DFT results

When CrMnSi2 in No. 4 is calculated with r²SCAN, the average Cr-site bond length (13 nearest neighbors) is 2.612 angstrom.